Computed values

compound, symmetry, system, theory, remark, "diffusion activation energy Q of Re in the c direction at 300 °C (net atomic transport, not tracer) [eV]", log₁₀(Dc / cm² s⁻¹) for net Re transport at 100 °C (non-tracer), log₁₀(Dc / cm² s⁻¹) for net Re transport at 300 °C (non-tracer), log₁₀(Dc / cm² s⁻¹) for net Re transport at 400 °C (non-tracer)
Re2Al, I4/mmm, 0.2 at.% excess Al, PBEsol + transition-state theory with r2SCAN vibrations, the same calculation in r2SCAN missed its lab check on diffusion in compounds; a lower path may exist, 5.60, -77.2, -50.8, -43.5